Computed values

gas-phase dissociative ionization e⁻ + SeCl(OSiMe3) → SeCl⁺ + OSiMe3 + 2 e⁻ by r2SCAN-D4//ωB97X-D3(BJ) (remark: not checked against measurements) => thermochemical threshold energy at 0 K 11.94 eV
gas-phase ion-pair formation e⁻ + Pt(NH2)(acac) → Pt(NH2)⁺ + acac⁻ + e⁻, acac: acetylacetonato by B2GP-PLYP-D3(BJ)//ωB97X-D3(BJ) (remark: not checked against measurements) => thermochemical threshold energy at 0 K 9.42 eV
the gas-phase dissociative ionization e⁻ + Y(NMe2)3 → Y(NMe2)2 + NMe2⁺ (rearranged) + 2 e⁻ by r2SCAN-D4//ωB97X-D3(BJ) (remark: not checked against measurements) => thermochemical threshold energy at 0 K 9.26 eV
the gas-phase dissociative ionization e⁻ + Hf(NMe2)3 → Hf(NMe2)2 + NMe2⁺ (rearranged) + 2 e⁻ by ωB97M-V//ωB97X-D3(BJ) (remark: not checked against measurements) => thermochemical threshold energy at 0 K 9.39 eV
gas-phase dissociative ionization e⁻ + Fe(C6H6)(C4H6) → Fe(C6H6) + 1,3-C4H6⁺ + 2 e⁻, ligand: butadiene by r2SCAN-D4//ωB97X-D3(BJ) (remark: not checked against measurements; the double hybrid and the other functionals disagree) => thermochemical threshold energy at 0 K 11.35 eV
the gas-phase ion-pair formation e⁻ + InMe3(OMe2) → InMe2(OMe2)⁺ + CH3⁻ + e⁻ by CCSD(T)//ωB97X-D3(BJ) (remark: not checked against measurements) => thermochemical threshold energy at 0 K 7.81 eV
the gas-phase dissociative ionization e⁻ + CoCp(C2Me2)(CO) → CoCp(CO)⁺ + MeC≡CMe + 2 e⁻, C2Me2: 2-butyne by PBE0-D3(BJ)//ωB97X-D3(BJ) (remark: not checked against measurements; the double hybrid and the other functionals disagree; a ground state's spin is unsure) => thermochemical threshold energy at 0 K 8.07 eV
gas-phase dissociative ionization e⁻ + Ge(Me-amd)2 → Ge(Me-amd)⁺ + Me-amd + 2 e⁻, Me-amd: N,N'-dimethylacetamidinato by B2GP-PLYP-D3(BJ)//ωB97X-D3(BJ) (remark: not checked against measurements) => thermochemical threshold energy at 0 K 8.88 eV
gas-phase dissociative electron attachment e⁻ + LaH(OiPr)2 → LaH(OiPr) + OiPr⁻ by r2SCAN-D4//ωB97X-D3(BJ) (remark: not checked against measurements) => thermochemical threshold energy at 0 K 2.94 eV
electron-attachment-induced cleavage of vapor-phase ZrCl₃(NiPr₂) into neutral ZrCl₂(NiPr₂) and the atomic chlorine anion by PBE0-D3(BJ)//ωB97X-D3(BJ) (remark: not checked against measurements) => thermochemical threshold energy at 0 K 1.54 eV
the gas-phase dissociative electron attachment e⁻ + TiCl2(OMe)2 → TiCl2(OMe) + OCH3⁻ by CCSD(T)//ωB97X-D3(BJ) (remark: not checked against measurements; some of this molecule's thresholds have a large triples correction) => thermochemical threshold energy at 0 K 2.70 eV
gas-phase dissociative ionization e⁻ + SiEt(NMe2)2 → SiEt(NMe2) + NMe2⁺ (rearranged) + 2 e⁻ by CCSD(T)//ωB97X-D3(BJ) (remark: not checked against measurements) => thermochemical threshold energy at 0 K 7.99 eV